compound & symmetry & system & functional & remark & surface energy [J m-2] \\
\hline
HfZrMoZn & F-43m & (110) surface, 9.3 Å film & HSEsol+SOC & doubtful: it includes the strain energy of another functional's geometry & 2.13 \\
GaAlAsSb & Pmm2, orthorhombic & (0 1 0)-oriented surface, 6.3 Å thick film & HSE & - & 0.67 \\